Computed values

Crystal  Space group  System  Functional  Remark  Result
uncoated TiC(100) substrate  -  ordered monolayer of the amine C8H19N (R-NH2 → RNH2*, R = octyl), 4.29 molecules per nm², 2 per cell  rev-vdW-DF2  this kind of calculation missed its lab check  film thickness from the topmost atom of the uncoated substrate to the topmost atom of the monolayer, ignoring hydrogen 9.7 Å
bare monoclinic ZrO2(001)  -  C atom (in C3H9Si; bonded to 3 H and Si; one of 3 alike) of reacted SiMe3Cl (split into C3H9Si (on O) and Cl (on Zr)), coverage 0.93 per nm²  r2SCAN ΔSCF on r2SCAN+rVV10 geometries  its lab check passed, but had no case like this; the surface is metastable, as it has a lower form; other products may be lower  C 1s core-level binding energy (CLBE, from the surface's pre-adsorption vacuum level, aligned to one measured peak) 289.23 eV
RhAl  Pm-3m  Sb migration by the vacancy mechanism, on Al's site, paired with a vacancy of Al  RPBE on r2SCAN geometries  not checked against measurements  E_b(solute–vacancy), with E_b > 0 for attraction 0.63 eV
β-phase Si3N4(0001) with surface group densities of 6.0 nm⁻² (NH2) and 6.0 nm⁻² (NH)  -  reaction N-WCl4* + N2H4 → N-WCl3(NHNH2)* + HCl (co-reactant's ligand exchange; following N-H* + WCl5 → N-WCl4* + HCl; the grafted W is bonded to one N of the surface; one surface proton has also moved), 1.50 nm² cell  r2SCAN+rVV10  this method missed its lab check on barriers; a lower path may exist  activation energy from the adsorbed state 1.23 eV; TS energy vs. separated reactants 0.12 eV; reverse barrier height with respect to an intermediate 0.93 eV; overall reaction barrier, maximum energy rise from any state to a subsequent state, including product desorption 1.67 eV
amorphous Ga-Zn-O with Ga:Zn = 1:2  -  Zn atom (bonded to 3 O; to 4 O without the defect; 2.52 Å from the defect) at an O vacancy holding one H (charge +1; as H on metal; the missing O was bonded to 1 Ga and 3 Zn; nearest metals Ga at 1.9 Å, Zn at 2.0 Å, Zn at 2.5 Å, Zn at 2.6 Å and Zn at 3.5 Å)  LAK on r2SCAN geometries  such values missed their lab check; a learned potential made the glass  C_Q(⁶⁷Zn) 42.8 MHz
first transition state in the aqueous cleavage of the Si-O bond of SiF3-OSn(OH)3 (a cluster model of a silicate of Sn) by OH⁻  -  3 further explicit waters, etchant at 1 mol/L, associative path; at this point: Si-O forms and H transfer  B3LYP-D4/C-PCM  -  Si(central)–O(leaving) bond length 1.602 Å; imaginary frequency (absolute value) 272 cm-1; incipient Si–O bond length 1.925 Å; angle between the incoming and leaving groups at the reaction center 90 deg
transition state of the gas-phase protolysis Mo((CH3)3CN)2(N(CH3)2)2 + N2H4 → Mo((CH3)3CN)2(N(CH3)2)(NH2NH) + HN(CH3)2  -  singlet path  ωB97X-D3(BJ)  -  imaginary frequency ν‡ (absolute value) 1275 cm-1; sum of Hirshfeld atomic charges Σq over the fragment from reactant 1 0.08 e
vacancy-compensated La-doped Pca2₁ ZrO2, La on 6.25% of cation sites and vacancies on 1.56% of O sites  -  (001) film at -1% biaxial strain, one quasi-random Zr30La2O63 cell, uniform polarization reversal with oxygen crossing the cation planes, through Pbcm  r2SCAN+rVV10  not checked against measurements  activation barrier for ferroelectric switching 122.0 meV per formula unit; energy of the switched state referenced to the as-built state, dopants staying on the same sites 4.8 meV per formula unit; spontaneous polarization P_s (half the switched charge along c) 64.5 μC cm⁻²
the reaction HfCpNCl2* → HfNCl2* + (Cp)* on Hf/N-terminated HfN(100)  -  -  harmonic transition-state theory on RPBE//rev-vdW-DF2  the saddle is mainly another motion than the bond's breaking  200 °C forward rate constant, log10(k/s⁻¹) -2.1; 300 °C forward rate constant, log10(k/s⁻¹) 0.8; 400 °C forward rate constant, log10(k/s⁻¹) 2.8; log10 k_b (s⁻¹ per site, unit coverages) at 300 °C -0.9
gas-phase ligand exchange between Hf(CH3O)(CH3)3 and Al(CH3)3 to form Hf(CH3)4 and Al(CH3O)(CH3)2  -  -  collision-limit rate theory on r2SCAN-D4//ωB97X-D3(BJ)  not checked against measurements; no saddle was found, and the real rate may be far lower  upper-bound log₁₀[k_∞(100 °C)/(cm³ molec⁻¹ s⁻¹)] -16.9; upper-bound log₁₀[k_∞(200 °C)/(cm³ molec⁻¹ s⁻¹)] -15.3; upper-bound log₁₀[k_∞(300 °C)/(cm³ molec⁻¹ s⁻¹)] -14.2; upper-bound log₁₀[k_∞(400 °C)/(cm³ molec⁻¹ s⁻¹)] -13.4
t-ZrO2:Tm (P42/nmc) with 6.25% Tm on the cation sublattice and 1.56% charge-compensating V_O on the O sublattice  -  stress-free, one quasi-random Zr30Tm2O63 cell  LDA  not checked against measurements; 4f levels left out  computed E_g (counting any defect levels) 3.87 eV
amorphous In-Zn oxide (In:Zn = 5:1)  -  O atom (bonded to 4 In; 3.20 Å from the defect) at interstitial H (charge -1; as H on metal; nearest metals In at 1.8 Å, In at 1.9 Å, Zn at 2.2 Å, Zn at 3.5 Å and In at 3.5 Å)  HSE06 on r2SCAN geometries  such values missed their lab check; a learned potential made the glass; usually not the lowest form at this charge  oxygen-17 quadrupolar coupling C_Q 1.44 MHz
quartz-type germania  -  Mg(Ge) defect, charge -1, spin 1/2, about C2 symmetry, nucleus: Ge with 4 O at 1.74 to 1.75 Å, 3.74 Å from the atom with the most spin, mean of 2 alike  PBEsol on HSE06 geometries  -  ⁷³Ge quadrupolar coupling constant 8.81 MHz; integrated spin magnetization in the atom's Voronoi volume 0.000 electrons
the aqueous oxidation of the Ge-Ge bond of Ge(GeH3)(OH)F-GeH3 (a cluster model of germanium) by peracetic acid  -  3 further explicit waters, etchant at 1 mol/L, multistep oxidation  ωB97M-V/SMD//B3LYP-D4  this method missed its lab check; the change with temperature is unreliable; B3LYP-D4 and ωB97M-V disagree, so the saddle may be misplaced; probably too high, as this functional overestimates saddles with a long O-O bond; ωB97M-V's barriers for Ge and SiGe are far above those from measured etch rates  activation free energy at 80 °C (largest rise from the reactants or any earlier minimum) 116.4 kJ mol⁻¹; log10 of the Eyring rate constant per bond (s⁻¹) at 80 °C and 1 M etchant -4.3
sphalerite-type GaN with Sr and Si occupying 8.33% and 8.33% of the cation sublattice, respectively  -  stress-free, one quasi-random Ga40Sr4Si4N48 cell  r2SCAN+rVV10  -  mean q_B(Ga) 1.64 e; mean q_B(Si) 3.11 e; mean q_B(Sr) 1.43 e; mean q_B(N) -1.74 e
oxygen vacancy (V_O) close to the interface between amorphous La2O3 and amorphous HfO2  -  5.8 Å into the amorphous La2O3 from interface 2, at a site bonded to 4 La  HSE06  one site in one model  spin-only total magnetic moment of the supercell, charge state 0 0.00 μ_B; shortest La-La distance across the vacancy in charge state 0 3.81 Å; peak single-atom spin from Hirshfeld population analysis, on La, in the 0 charge state -0.18 μ_B
the gas-phase dissociative ionization e⁻ + Ge(iPr)Cl3 → GeCl3⁺ + iPr + 2 e⁻  -  -  CCSD(T)//ωB97X-D3(BJ)  not checked against measurements  thermodynamic threshold (T = 0 K) 11.73 eV
(111) surface of MgO, hydroxylated with 13.1 bridging OH per nm²  -  band of the O-H stretch of weakly hydrogen-bonded OH bonded to Hf and three Mg (the higher in wavenumber of 2 such; one mode per cell) at the reacting site after the step O-H* + Hf(NMe2)4 → O-Hf(NMe2)3* + HNMe2, 0.9 nm² cell  PBEsol  the product may have lower forms  mean bond length ⟨r⟩ of the stretching bonds 0.975 Å
interstitial H in amorphous In-Ga-Zn oxide (In:Ga:Zn = 1:3:6)  -  154-atom sample no. 7  HISS  a learned potential made the glass; the activation energy is too high, to judge by measurements  percolation barrier for migration, referenced to the deepest site, charge +1 1.19 eV
atomic H adsorbed on Ni-terminated δ-Ni2Si(100) (axes b < a < c) precovered with 7.6 CH3 per nm²  -  1.05 nm² cell  rev-vdW-DF2  the search may have missed a lower arrangement of the layer  q_Bader(ads) -0.22 e; Δφ on adsorption -0.01 eV; upper end of the adsorbate's harmonic vibrational spectrum 1355 cm-1
a single Co adatom on Mo(110) with Zn in a quarter of its top layer  -  -  transition-state theory on RPBE with r2SCAN+rVV10's prefactor  not checked against measurements; the added element's arrangement is assumed  hop frequency per pathway in the easiest direction at 25 °C 0.036 s⁻¹; hop frequency per pathway in the easiest direction at 100 °C 21 s⁻¹; hop frequency per pathway in the easiest direction at 250 °C 31000 s⁻¹; hop frequency per pathway in the easiest direction at 400 °C 1.8e+06 s⁻¹
an O vacancy near the interface of SiO2 on Si0.75Ge0.25(001) strained to Si  -  0.9 Å into the Si0.75Ge0.25 from interface 1, total charge 0, reaction: Si-Si + HCl → Si-Cl + H-Si  RPBE + transition-state theory with a kT/h prefactor  one path at one site in one model; an end point may not be fully relaxed; more than one step, with one saddle converged; not checked against measurements  log10 of the forward rate constant (s⁻¹) from the ZPE-corrected barrier at 125 °C 6.4; log10 of the forward rate constant (s⁻¹) from the ZPE-corrected barrier at 400 °C 9.3; log10 of the backward rate constant in s⁻¹, including ZPE correction, at 125 °C -4.2; log10 of the backward rate constant in s⁻¹, including ZPE correction, at 400 °C 3.0
Hf(NMe2)4 adsorbed on bare WC(0001), ending in W  -  coverage 1.14 per nm², intact  r2SCAN+rVV10  at best metastable, as a reacted form is lower in r2SCAN+rVV10  total Bader charge summed over the adsorbate atoms, net of nuclear charge -0.39 e; ΔΦ -1.96 eV
reactant complex of the gas-phase ligand exchange Ti(CH3CH(CH3)O)4 + SiH2Cl2 → Ti(CH3CH(CH3)O)3Cl + SiH2ClOCH(CH3)2  -  singlet  r2SCAN-D4//ωB97X-D3(BJ)  not checked against measurements  enthalpy relative to the separated reactants at 298 K -24.8 kJ mol⁻¹